Simulation summary

| formula | theory | work of separation [J/m²] | shortest interatomic distance across the interface [Å] | contact potential [eV] |
|---|---|---|---|---|
| TaRu (101) on a PtGe₂ (101) substrate | r2SCAN+rVV10 | 3.55 | 2.47 | -0.0293 |